Computed values

HSE06 on r2SCAN geometries gives an O atom (bonded to 5 Zn; to 4 Zn without the defect; 2.93 Å from the defect) at an O vacancy holding one H (charge +1; as H on metal; the missing O was bonded to 5 Zn; nearest metals Zn at 1.9 Å, Zn at 2.0 Å, Zn at 2.1 Å, Zn at 2.4 Å and Zn at 2.5 Å) in amorphous indium zinc oxide with an atomic In:Zn ratio of 1:2 (remark: such values missed their lab check; a learned potential made the glass) a ¹⁷O quadrupole coupling constant (C_Q) of 2.76 MHz.
harmonic transition-state theory on optB88-vdW//rev-vdW-DF2 predicts that the reaction AlH(CH3)2* → Al(CH3)2* + H* on Al-terminated RuAl(100) precovered with 11.2 CO per nm² (1.07 nm² cell) (remark: the same calculation in rev-vdW-DF2 missed its lab check on clean surfaces' barriers; an adsorbed state may be short-lived; the surface itself rearranges; the layer rearranges into a higher form than its reference, and a lower one may exist) has a decadic logarithm of the forward rate coefficient in s⁻¹ at 200 °C of -10.5, a decadic logarithm of the forward rate coefficient in s⁻¹ at 300 °C of -6.9 and a decadic logarithm of the forward rate coefficient in s⁻¹ at 400 °C of -4.4.
PBEsol on r2SCAN geometries predicts that one impact of a neutral 25 eV Kr atom on molybdenum (110) with 0.5 monolayer of adsorbed oxygen in threefold hollow sites, forming a (2×1) superstructure (incident along the normal, on a line that passes 0.97 Å from Mo 0.1 Å below the top and 1.70 Å from Mo at the top, slab at 0 K, at the moment of the greatest force on the projectile) (remark: not checked against measurements; one trajectory, not a mean) has an E_pot relative to the resting slab plus the isolated projectile of 11.45 eV.
rev-vdW-DF2 predicts that the reaction CoCp(CO)2(g) + 1/6 (CH3)2NNH2(g) → Co(s) + CpH(g) + 1/3 HCN(g) + 2 CO(g) (remark: this method missed its lab check, putting depositions too far uphill) has an electronic reaction energy ΔEr of 2.26 eV, a free energy change of the reaction at 200 °C, 1 bar of each gas of 0.54 eV, a free energy change of the reaction at 300 °C, 1 bar of each gas of 0.21 eV and a free energy change of the reaction at 400 °C, 1 bar of each gas of -0.10 eV.
r2SCAN+rVV10 gives the band of the Si-O stretch of OH bonded to Al and Si (one mode per cell) at the reacting site after the step O-SiMe3* + Al2Me6 → O-Al2Me5* + SiMe4 (earlier: SiMe3(NMe2) binds at O-H and loses NMe2 as HNMe2) on α-cristobalite SiO2(101) with 4.9 single silanols per nm² (1.6 nm² cell) (remark: such values missed their lab check in r2SCAN+rVV10; the product may have lower forms) a harmonic vibrational wavenumber ν̃ of 827 cm^-1.
r2SCAN gives the bcc W Σ3 (112)[1-10] coherent twin boundary with B at the boundary (interstitial solute, N/A = 2.71 nm⁻²) a nearest-neighbor B-W distance (shortest) of 2.09 Å, a net Bader charge of the B solute atom of -1.32 e and a segregation-induced normal expansion of the grain boundary, relative to the undecorated boundary of 0.14 Å.
r2SCAN+rVV10 gives OH adsorbed on chlorinated α-Al2O3(0001), with 5.1 terminal Cl and 5.1 bridging OH per nm² (molecular adsorbate, areal density 0.73 nm⁻²) a shortest bond from adsorbate O to surface Al of 1.77 Å and a largest change in O-H bond length on adsorption of -0.009 Å.
harmonic transition-state theory on optB88-vdW//rev-vdW-DF2 predicts that N transfer from adsorbed HfNF3 to the Hf/N-terminated HfN(100) surface to give HfF3* and N* (remark: the same calculation in rev-vdW-DF2 missed its lab check on barriers; the saddle has no imaginary mode on a rigid slab) has a decadic logarithm of the forward rate coefficient in s⁻¹ at 200 °C of -19.5, a decadic logarithm of the forward rate coefficient in s⁻¹ at 300 °C of -13.8, a decadic logarithm of the forward rate coefficient in s⁻¹ at 400 °C of -9.7 and a common logarithm of the rate constant of the back reaction in s⁻¹ per site, at 300 °C and unit coverages of 7.9.
HSE06 predicts that a Cu dopant on an Y site (Cu(Y)) in C-type yttrium oxide (Y site type: 6 × O at mean 2.28 Å, spin polarization 2 μB at q = 0 and 1 μB at q = -1, metastable minimum used for q = 0) (remark: the carrier changes its orbital on the way; from an extrapolated curve; such barriers missed their lab check, and real ones can be far lower) has a ΔEb for electron capture, q = 0 (classical, from potential energy curves along the configuration coordinate) of 2.12 eV.
DD-RSH-CAM gives a Mo dopant on a Sr site (Mo(Sr)) in cubic strontium titanate in Pm-3m (remark: a less sure level; not converged with the cell's size; less sure for a partly filled d or f shell) a charge-state transition level (0/+) referenced to the VBM of 3.89 eV and a donor ionization energy (0/+) of 0.38 eV.
DD-r2SCAN gives a Mg dopant on an In site (Mg(In)) in InP (indium phosphide) (most stable geometry for each charge state) a relaxation volume of the defect with charge -1, electron chemical potential at the VBM of -2.8 Å3, a relaxation volume in charge state -1 with the Fermi level at the conduction band minimum of -16.9 Å3, a change in formation energy per unit tensile biaxial strain in the (001) plane for charge state -1 with the Fermi level at the valence band maximum of 11 meV/% and a strain derivative of the defect formation energy under uniaxial tension along [110], charge state -1, Fermi level at the VBM of 6 meV/%.
PBEsol on HSE06 geometries gives the N–Ti complex (N(O)–Ti(Zr)) in baddeleyite (zirconia) (charge 0, spin 1/2, on the O site with 3 Zr at a mean 2.09 Å, about C1 symmetry, nucleus: O with 1 Ti at 1.86 Å and 2 Zr at 2.15 to 2.22 Å, 2.66 Å from the atom with the most spin) (remark: this charge is never the stable one) a Fermi contact hyperfine coupling a_iso of ¹⁷O of -9.77 MHz, an A_dip(¹⁷O) (A∥ = A_iso + 2A_dip) of -11.7 MHz, a ¹⁷O CQ of -1.16 MHz and an atomic spin population (Voronoi partitioning) of 0.076 electrons.
PBEsol predicts that Ti_3 on hydroxylated monoclinic HfO2(-111) (2.3 terminal, 2.3 bridging OH per nm²) (lowest energy found, reactions with the surface allowed) (remark: the same calculation in r2SCAN+rVV10 missed its lab check; may include a change of the surface itself; it reacts with the surface, and a lower structure may well be missing) has an energy released per atom when isolated adatoms aggregate into the cluster (positive if exothermic) of 2.05 eV.
r2SCAN gives SiC (silicon carbide) in F-43m ([110] compression with full transverse and shear relaxation) (remark: past the first instability in r2SCAN) a smallest silicon–carbon separation at maximum stress between atoms that were neighbours at zero strain of 1.79 Å and a largest separation of initially neighbouring silicon and carbon atoms at the highest stress reached of 1.84 Å.
RPBE//r2SCAN+rVV10 gives Si(111)-(2×2) adatom/rest-atom model + 0.7 HF/nm² (adsorbed on the bare surface) (periodic surface cell, 1.53 nm² in area) (remark: a rebuilt layer, which a real surface needn't reach; r2SCAN+rVV10 missed its lab check on level shifts) a modification-induced vacuum level shift, measured against the potential deep inside the slab of 0.07 eV.
harmonic transition-state theory on r2SCAN+rVV10//rev-vdW-DF2 predicts that the reaction Al(Me-amd)Cl2* → Al(Me-amd)Cl* + Cl* on Al/Cu-terminated η2-CuAl(001) (axes b < c < a) (Me-amd: N,N'-dimethylacetamidinate) (remark: the same calculation in rev-vdW-DF2 missed its lab check on barriers) has a decadic logarithm of the forward rate coefficient in s⁻¹ at 200 °C of 7.7, a decadic logarithm of the forward rate coefficient in s⁻¹ at 300 °C of 8.5, a decadic logarithm of the forward rate coefficient in s⁻¹ at 400 °C of 9.1, a common logarithm of the rate constant of the back reaction in s⁻¹ per site, at 300 °C and unit coverages of 4.7 and a log10 of the reactive sticking probability at 300 °C of 0.0.
r2SCAN+rVV10 predicts that the band of the bend of OH bonded to two Zn (one mode per cell) at the reacting site after the step O-H* + O-MoO2Cl* → (O)2MoO2* + HCl (earlier: MoO2Cl2 binds at O-H and loses Cl as HCl) on a-InGaZnO4 (6.9 OH/nm²) (computational cell 1.2 nm² in area) (remark: not checked against measurements; one small patch, and a learned potential made the glass; the product may have lower forms) has an IR intensity per cell with the field normal to the surface of 5.2 km/mol.
rev-vdW-DF2 predicts that an ordered monolayer of the alcohol C8H18O (R-OH → RO* + H*, R = octyl, H* on a surface anion) on bare β-Ga2O3(010) (1.46 molecules per nm², 1 per cell) (remark: includes a rearrangement of the surface) has a number of gauche torsions along the tails, Ng of 0 per cell, a mean count of surface attachment bonds of 1 per molecule and an adsorbate–substrate bond distance r(O–Ga) of 1.83 Å.
HSE06 on r2SCAN geometries gives an O atom (bonded to 1 In and 2 Ga; 2.94 Å from the defect) at interstitial H (charge +1; as a hydroxyl; nearest metals In at 2.5 Å, In at 2.5 Å, In at 2.7 Å, Ga at 2.7 Å and Ga at 2.7 Å) in amorphous indium gallium oxide with an atomic In:Ga ratio of 1:2 (remark: such values missed their lab check; a learned potential made the glass) a ¹⁷O quadrupole coupling constant (C_Q) of 5.48 MHz.
LAK on r2SCAN geometries predicts that a Zn atom (bonded to 4 O; 3.20 Å from the defect) at interstitial H (charge -1; as H on metal; nearest metals In at 1.8 Å, Zn at 1.8 Å, Zn at 2.8 Å, Zn at 2.9 Å and Zn at 3.0 Å) in amorphous In-Zn oxide (In:Zn = 1:5) (remark: such values missed their lab check; a learned potential made the glass; usually not the lowest form at this charge) has a ⁶⁷Zn NQCC (C_Q) of -11.5 MHz.
r2SCAN+rVV10//rev-vdW-DF2 gives the reaction OH* → H* + O* on Al/Cu-terminated θ-CuAl2(101) (remark: the same calculation in rev-vdW-DF2 missed its lab check) a barrier height from the adsorbed reactant to the transition state of 0.93 eV.
transition-state theory on rev-vdW-DF2//r2SCAN+rVV10 predicts that the reaction Sb(CH3)3(g) → Sb(CH3)2* + CH3* (dissociative adsorption) at the two atoms of one dimer (bare Ge and bare Ge) on otherwise H-covered Ge(001)-2×1 (2.56 nm² cell) (remark: r2SCAN+rVV10 missed its lab check on barriers; one fragment hasn't reached its own site) has a lg(r/s⁻¹) per free surface site, gas → TS, 1 Torr, 300 °C of -2.2, a lg(r/s⁻¹) per free surface site, gas → TS, 1 Torr, 400 °C of -1.7, a lg(r/s⁻¹) per free surface site, gas → TS, 1 Torr, 500 °C of -1.4, a lg(k/s⁻¹), adsorbed state → TS, at 300 °C of -0.1, a lg(k/s⁻¹), adsorbed state → TS, at 400 °C of 1.8 and a lg(k/s⁻¹), adsorbed state → TS, at 500 °C of 3.2.
r2SCAN+rVV10//rev-vdW-DF2 gives the reaction 1/3 [CuCl]3(g) + 1/4 Si2H6(g) → Cu(s) + 1/2 SiCl2(g) + 3/4 H2(g) (remark: this method missed its lab check, putting depositions too far uphill) an electronic reaction energy ΔEr of -0.33 eV, a free energy change of the reaction at 200 °C, 1 bar of each gas of -0.72 eV, a free energy change of the reaction at 300 °C, 1 bar of each gas of -0.79 eV and a free energy change of the reaction at 400 °C, 1 bar of each gas of -0.86 eV.
HSE06 on r2SCAN geometries gives an O atom (bonded to 1 Ga and 2 Zn; 3.95 Å from the defect) at an O vacancy (charge 0; the missing O was bonded to 3 Ga; nearest metals Ga at 1.5 Å, Ga at 1.6 Å, Ga at 2.8 Å, Ga at 3.1 Å and Ga at 3.7 Å) in amorphous gallium zinc oxide with an atomic Ga:Zn ratio of 5:1 (remark: such values missed their lab check; a learned potential made the glass) a ¹⁷O quadrupole coupling constant (C_Q) of 5.12 MHz.